Simulation summary

bare monoclinic HfO2(-111), one impact of a neutral 25 eV Ar atom, incident at 30° from the normal, on a line that passes 0.55 Å from Hf 1.2 Å below the top and 1.68 Å from O 0.6 Å below the top, slab at 0 K, depths below the host's highest atom, negative above it / r2SCAN molecular dynamics (remark: one trajectory, not a mean) / nearest-neighbor distance of the projectile at t = 1.2 fs: 3.42 Å / nearest-neighbor distance of the projectile at t = 7.1 fs: 3.12 Å / nearest-neighbor distance of the projectile at t = 13 fs: 2.93 Å / nearest-neighbor distance of the projectile at t = 18.9 fs: 2.47 Å / nearest-neighbor distance of the projectile at t = 24.9 fs: 1.88 Å / nearest-neighbor distance of the projectile at t = 30.2 fs: 1.60 Å
bare W(110), one impact of a neutral 75 eV Ar atom, incident along the normal, aimed at a point 0.1 Å from the middle of the widest gap between the top atoms, on a line that passes 1.57 Å from W at the top and 1.73 Å from W at the top, slab at 0 K, depths below the host's highest atom, negative above it / r2SCAN molecular dynamics (remark: one trajectory, not a mean) / nearest-neighbor distance of the projectile at t = 319.7 fs: 4.44 Å
monolayer of MoS2, one impact of a neutral 50 eV Ar atom, incident at 55° from the normal, on a line that passes 1.18 Å from S at the top and 1.53 Å from S at the top, slab at 0 K, depths below the host's highest atom, negative above it / r2SCAN molecular dynamics (remark: one trajectory, not a mean) / nearest-neighbor distance of the projectile at t = 26.5 fs: 1.63 Å / nearest-neighbor distance of the projectile at t = 27.5 fs: 1.62 Å / nearest-neighbor distance of the projectile at t = 41.7 fs: 1.87 Å / nearest-neighbor distance of the projectile at t = 58.2 fs: 2.27 Å / nearest-neighbor distance of the projectile at t = 80 fs: 3.10 Å / nearest-neighbor distance of the projectile at t = 96 fs: 4.05 Å
Cl-passivated 2×1 Ge(100) surface with each dimer atom capped by a single Cl, one impact of a neutral 25 eV Ar atom, along the normal, straight-in line passing 0.90 Å from Cl (z = +2.0 Å) and 0.65 Å from Ge (z = 0), z from the top, slab at 0 K, depth convention positive below the host's highest atom / r2SCAN molecular dynamics (remark: one trajectory, not a mean) / nearest-neighbor distance of the projectile at t = 1.2 fs: 3.68 Å / nearest-neighbor distance of the projectile at t = 7.1 fs: 3.06 Å / nearest-neighbor distance of the projectile at t = 13 fs: 2.45 Å / nearest-neighbor distance of the projectile at t = 19.3 fs: 1.92 Å / nearest-neighbor distance of the projectile at t = 25.1 fs: 1.71 Å / nearest-neighbor distance of the projectile at t = 26.9 fs: 1.74 Å